Simulation summary

Calculations on the reaction Al-O + H2S → Al-SH + H-O of one molecule with one Al-O bond in LaAlO3 glass (empty site before the molecule arrives, a chosen 1.72 Å Al–O bond whose attacked Al is bonded to 4 O and whose leaving O is bonded to 1 Al and 2 La at 127° and 127° to it) with r2SCAN+rVV10 (remark: a learned potential made the glass) yield a Bader charge of the attacked Al of 2.47 e and a Bader charge of the leaving O of -1.54 e.
Calculations on the reaction Al-O + HCl → Al-Cl + H-O of one molecule with one Al-O bond in Al3O3N glass (at one 1.72 Å bond picked as typical, with the attacked Al bonded to 3 O and 1 N, and the leaving O to 3 Al at angles of 109° and 144° to the bond, in the product) with r2SCAN+rVV10 (remark: a learned potential made the glass; other bonds change too; the molecule falls apart with no barrier; the attacked bond doesn't fully break) yield a Bader charge of the attacked Al of 2.47 e, a Bader charge of the leaving O of -1.52 e, a Bader charge of the molecule's Cl of -0.89 e and a Bader charge of the transferred H of 0.63 e.